DFT results

PET-OMat-S (machine-learned potential) run on PbSi2C3 [No. 156], neutral vacancy on the Si sublattice (site 1 of 4), 36-atom cell, chemical potentials of the pure elements finished: ΔEf = 1.9 eV
MACE-MPA-0+D3(BJ) (machine-learned potential) run on InAlN2 [No. 31], neutral vacancy on the In sublattice (site 2 of 2), 32-atom cell, chemical potentials of the pure elements finished: ΔEf = 5.6 eV
r2SCAN+SOC run on CaMgY2 [P4mm], neutral Y vacancy (next to 4 Ca and 8 Y), 32-atom cell, from the pure elements (remark: doubtful: it includes the strain energy of another functional's geometry) finished: ΔEf = 1.9 eV
r2SCAN meta-GGA run on PtCu6 [No. 166], neutral vacancy on the Cu sublattice (site 1 of 3), 28-atom simulation cell, Cu-rich chemical potentials finished: ΔEf = 1.0 eV
HSE06 hybrid DFT run on CaMgP2Se6, neutral Mg-on-Se antisite defect in a sheet, 30-atom cell, chemical potentials of the pure elements (remark: doubtful: it includes the strain energy of another functional's geometry) finished: ΔEf = 2.0 eV
WC run on HfNb2VN4 [No. 156], neutral Nb-on-vanadium antisite defect, 32-atom cell, chemical potentials of the pure elements (remark: doubtful: it includes the strain energy of another functional's geometry) finished: ΔEf = -0.6 eV
SevenNet-0 (machine-learned potential) run on MgCdZnO3 [P-4m2], neutral Zn-on-Mg antisite, 48-atom cell, from the pure elements finished: ΔEf = 2.4 eV
DFT (PBEsol) run on RbLaSiC4N8 [I-4], neutral N vacancy (2-fold site), 30-atom cell, from the pure elements (remark: doubtful: the cell isn't fully relaxed) finished: ΔEf = 3.4 eV
optB88-vdW run on Hf2TaSnS8 [No. 156], neutral vacancy on the S sublattice (site 7 of 8), 48-atom cell, chemical potentials of the pure elements (remark: doubtful: it includes the strain energy of another functional's geometry) finished: ΔEf = 4.5 eV
r2SCAN meta-GGA run on Ba4Zn4N [I4/mmm], neutral N vacancy, 36-atom cell, from the pure elements finished: ΔEf = 1.3 eV
r2SCAN+SOC run on Ti5TaIn4 [No. 123], neutral C at an interstitial site, 40-atom cell, chemical potentials of the pure elements (remark: doubtful: it includes the strain energy of another functional's geometry) finished: ΔEf = -2.2 eV
r2SCAN meta-GGA run on Mg2RhSi [No. 194], neutral vacancy on the Mg sublattice, 32-atom cell, chemical potentials of the pure elements finished: ΔEf = 1.1 eV
MACE-MPA-0 (machine-learned potential) run on Cu2GeTe3 [Fdd2], neutral Cu vacancy (site 2 of 3), 24-atom cell, from the pure elements finished: ΔEf = 0.5 eV
r2SCAN meta-GGA run on Ba2Mg3Al [R-3m], neutral Mg vacancy, 24-atom cell, from the pure elements finished: ΔEf = 0.8 eV
r2SCAN meta-GGA run on ZrNb2Al [No. 123], neutral native Nb interstitial, 32-atom cell, chemical potentials of the pure elements finished: ΔEf = 2.0 eV
BLYP run on Pb8SSe7 [No. 47], neutral native S interstitial, 32-atom cell, chemical potentials of the pure elements (remark: doubtful: it includes the strain energy of another functional's geometry) finished: ΔEf = 2.2 eV